Computed values

a-InGaZnO (In:Ga:Zn = 2:1:2), Ga atom (bonded to 4 O; to 5 O without the defect; 2.14 Å from the defect) at an O vacancy (charge +2; the missing O was bonded to 1 Ga and 3 Zn; nearest metals Ga at 2.1 Å, Zn at 2.2 Å, Zn at 2.3 Å, Zn at 2.7 Å and Zn at 3.2 Å) by DFT-r2SCAN (remark: such values missed their lab check; a learned potential made the glass; includes a lasting rearrangement of the glass) → ⁷¹Ga C_Q -17.6 MHz, EFG asymmetry parameter η 0.25
low-density amorphous InGaZnO₄ (4.75 g/cm³), In atom (neighbours O at 2.02, 2.07, 2.12, 2.19 and 2.35 Å; nearest metal Zn at 3.11 Å; 3.92 Å from the defect) at an O vacancy (charge +1; the missing O was bonded to 1 In, 2 Ga and 1 Zn; nearest metals Ga at 1.9 Å, Ga at 2.1 Å, In at 2.3 Å, Zn at 2.5 Å and Ga at 2.9 Å) by DFT-r2SCAN (remark: a learned potential made the glass; this form is never the stable one in HSE06) → s-channel spin population in the atom's projector augmented-wave sphere 0.005 electrons, atomic p spin population (PAW sphere) 0.001 electrons, d contribution to the atomic spin moment inside the PAW sphere 0.000 electrons
cubic C (carbon) in Fd3̄m, nearest-neighbor Al_C–O_C pair, lowest-energy configuration for each charge state by DD-r2SCAN → charge-state +1 relaxation volume, Fermi level pinned to the valence band edge 10.6 Å^3, relaxation volume at charge +1, Fermi level at the bottom of the conduction band 11.5 Å^3, change in formation energy per unit tensile biaxial strain in the (001) plane for charge state +1 with the Fermi level at the valence band maximum -554 meV/%, strain derivative of the defect formation energy for uniaxial stress along [110] (tensile strain positive), charge state +1, E_F at the VBM, minimum over defect orientations -314 meV/%, formation energy change per unit tensile strain under [110] uniaxial stress, highest value over orientations, q = +1, E_F at the valence band maximum -234 meV/%
HfO₂/SiO₂ (both amorphous) between (001)-oriented TiN electrodes with O added at an areal density of 1.7 nm⁻², O atom (bonded to 2 Si at 1.63 to 1.65 Å with an angle of 125°; 3.9 Å into the amorphous SiO2 from the electrode's outer plane) in a stack by LAK ΔSCF on r2SCAN geometries (remark: atoms' shifts narrowly missed their lab check; one small model of the interface; the oxide's binding energies are probably too high) → O 1s BE (vs. E_F, calibrated to one measured line) 532.29 eV
protonolysis reaction PtCl₂(CO)₂(g) + CH₃OH(g) → Pt(CH₃O)Cl(CO)₂(g) + HCl(g) by ωB97M-V//ωB97X-D3(BJ) (remark: this method missed its lab check on activation energies; one step's saddle wasn't found in DFT) → TS enthalpy at 298 K relative to separated reactants (singlet pathway, step 1 of 2) 87.4 kJ/mol
Mn-doped m-Hf₀.₅Zr₀.₅O₂ (P21/c), 6.25 cat% Mn, with 3.12% compensating O vacancies, no applied stress, one SQS realization with cell contents Hf₁₅Zr₁₅Mn₂O₆₂ by r2SCAN+rVV10 → unit-cell angle β 99.4 degrees, volume per cation site 34.66 Å^3, net spin moment per supercell from a spin-parallel start 10 μ_B
bare Ru(0001) as against amorphous SiO₂ with 4.1 × 10¹⁴ OH/cm², initial uptake of dicarbonyl(methylcyclopentadienyl)(nitrosyl)molybdenum with no inhibitor, p_precursor = 10 Pa by transition-state theory on r2SCAN+rVV10 (no better than guessing on published processes) (remark: this method missed its lab check on sticking probabilities; first steps on ideal surfaces, not a film's selectivity; one patch of a glass that a learned potential made; the slab has a lower form; this approach missed its lab check on selectivity; uptake on Ru(0001) may be too high) → log10 uptake rate on Ru(0001) minus log10 uptake rate on SiO₂ at 150 °C 13.4, log10 uptake rate on Ru(0001) minus log10 uptake rate on SiO₂ at 250 °C 11.8, log10 uptake rate on Ru(0001) minus log10 uptake rate on SiO₂ at 350 °C 10.7
arsenic–indium neutral-atom pair in isolation, ΔE = E_pair − ΣE_atom, lowest electronic state identified by scalar-relativistic ωB97M-V (remark: not checked against measurements) → potential energy of interaction with the atoms 1.3 Å apart 45.21 eV, potential energy of interaction with the atoms 1.4 Å apart 29.10 eV, potential energy of interaction with the atoms 1.5 Å apart 18.62 eV, potential energy of interaction with the atoms 1.6 Å apart 11.69 eV, potential energy of interaction with the atoms 1.8 Å apart 4.051 eV, potential energy of interaction with the atoms 2 Å apart 0.788 eV
the reaction Ti(NH)I4* → TiI4* + NH* on N/Ti-terminated TiN(100) by harmonic transition-state theory on RPBE//rev-vdW-DF2 (remark: an adsorbed state has a lower form, perhaps behind a barrier; the saddle has no imaginary mode on a rigid slab; a lower minimum than the products' lies just after the saddle) → log10 of the reverse rate constant in s⁻¹ at 300 °C, per site at unit coverages 4.5
adsorbed CH₃C(CH₂)N on Si-terminated Mo₃Si(110) by rev-vdW-DF2 → intra-adsorbate C–N bond length 1.39 angstrom
In-Zn-O in the amorphous phase (In:Zn at. ratio 1:3), Zn atom (neighbours O at 1.90, 1.95, 2.03 and 2.14 Å; H at 2.02 Å; nearest metal Zn at 2.83 Å; 2.02 Å from the defect) at interstitial H (charge 0; as H on metal; nearest metals Zn at 1.7 Å, Zn at 2.0 Å, Zn at 2.0 Å, Zn at 2.7 Å and Zn at 3.1 Å) by LAK on r2SCAN geometries (remark: a learned potential made the glass; the structure isn't a minimum in HSE06; the isotropic part lacks core polarization; this form is never the stable one in HSE06) → A_iso(⁶⁷Zn) -19.7 MHz, smallest-magnitude principal component of the zinc-67 hyperfine interaction -17.0 MHz, intermediate-magnitude principal value of the ⁶⁷Zn hyperfine tensor -18.4 MHz, zinc-67 principal hyperfine parameter A of largest magnitude -23.6 MHz
HCO adsorbed on Ru(10-15) precovered with 0.6 cymene per nm², 1.69 nm² cell, cymene: p-cymene by r2SCAN+rVV10//rev-vdW-DF2 (remark: the same calculation in rev-vdW-DF2 missed its lab check on clean surfaces; the search may have missed a lower arrangement of the layer) → formation energy (gas-phase references: CH₄, H₂O, H₂) 0.65 eV
reaction MoOF4(g) + 3 HCOOH(g) → Mo(s) + 3 CO2(g) + H2O(g) + 4 HF(g) by rev-vdW-DF2 (remark: this method missed its lab check, putting depositions too far uphill) → ΔE_rxn (electronic) 1.30 eV, reaction free energy at 200 °C with each gas at 1 bar -1.26 eV, reaction free energy at 300 °C with each gas at 1 bar -1.76 eV, reaction free energy at 400 °C with each gas at 1 bar -2.26 eV
dissociative attachment process e + AlH₂(OSiH₃) → H + AlH(OSiH₃)⁻ in the gas phase by ωB97M-V//ωB97X-D3(BJ) (remark: not checked against measurements) → E_th (thermochemical, 0 K) 2.24 eV
isolated Ru adatom on Cu(111) with 25% Ir in the top layer by DFT-PBEsol (remark: not checked against measurements; the added element's arrangement is assumed) → minimum activation energy for surface diffusion by hopping 0.390 eV, energy barrier for the exchange mechanism with a surface atom 0.970 eV
gas-phase DEA pathway of Zn(NCO)₂ with Zn(NCO)⁻ as the ionic fragment and NCO as the neutral fragment by PBE0-D3(BJ)//ωB97X-D3(BJ) (remark: not checked against measurements) → E_th (thermochemical, 0 K) 2.16 eV
polar orthorhombic (Pca2_1) HfO₂, Al on 6.25% of cation sites, Ce on 3.12% of cation sites, compensating O vacancies on 1.56% of O sites, 0 GPa, one Hf₂₉Al₂CeO₆₃ quasirandom supercell, lowest of the unconstrained ferroelectric switching paths found, 32 formula units by r2SCAN+rVV10 (remark: not checked against measurements) → energy barrier for polarization reversal 41.7 meV per formula unit
GaMe3 adsorbed on Si(111), with one CH3 on each top Si atom, molecular adsorbate, areal density 0.87 nm⁻² by r2SCAN+rVV10 → net charge of the adsorbed species by Bader partitioning -0.02 e, adsorption-induced vacuum level shift 0.13 eV
tetragonal W₅Si₃ (pentatungsten trisilicide) in I4/mcm, vacancy-mediated W self-diffusion jump, migration between symmetry-equivalent W sites at Wyckoff position 16k, jump length 2.87 Å, vector (0.15, 0, -0.5) in lattice coordinates by RPBE (remark: not checked against measurements) → saddle-point energy relative to the initial state 3.16 eV
zinc-blende AlAs in F-43m, As on Al's site, charge +2, atom: As with 4 As at 2.48 Å, part of the defect by r2SCAN ΔSCF (remark: such values missed their lab check; less sure, as charge may have moved towards the hole) → As 3d core-electron binding energy shift (ΔCEBE) relative to the pristine lattice 2.89 eV, core-hole screening component of the arsenic 3d XPS chemical shift vs. the defect-free crystal -0.46 eV
F₂ on a free-standing WSe₂ monolayer, coverage 0.66 per nm², reacted: split into 2 × F (on Se), 1 F-F bond opened by rev-vdW-DF2//r2SCAN+rVV10 (remark: not checked against measurements) → reaction energy for chemisorption from the gas, with reaction at the surface (negative = exothermic) -1.98 eV
Ga₂O₃ (amorphous), O atom (bonded to 3 Ga; 3.00 Å from the defect) at an O vacancy (charge +2; the missing O was bonded to 3 Ga; nearest metals Ga at 2.4 Å, Ga at 2.4 Å, Ga at 3.0 Å, Ga at 3.2 Å and Ga at 3.5 Å) by DFT-r2SCAN (remark: not checked against measurements; a learned potential made the glass; includes a lasting rearrangement of the glass; without the cell's charged background, about 0.2 eV higher per unit of positive charge; with the core hole its sign may differ) → initial-state O 1s binding energy relative to the average for oxygen in the defect-free film 0.10 eV, ΔE_B(O 1s, initial state) with respect to the same site in the defect-free cell 0.12 eV
reaction WSF₄(g) + e⁻ → WF₄(g) + S⁻(g) by B2GP-PLYP-D3(BJ)//ωB97X-D3(BJ) (remark: not checked against measurements) → E_th (thermochemical, 0 K) 3.13 eV
the gas-phase dissociative electron attachment e⁻ + TeBr → Te + Br⁻ by B2GP-PLYP-D3(BJ)//ωB97X-D3(BJ) (remark: not checked against measurements) → E_th (thermochemical, 0 K) -1.06 eV